crystal & symmetry & theory & remark & energy of mixing from Cs2CdTe2 and Cs2HgTe2 in the Ibam structure [meV/atom] \\
\hline
Cs4CdHgTe4 & I222 & PBEsol+D3 & doubtful: it includes the strain energy of another functional's geometry & 0.374 \\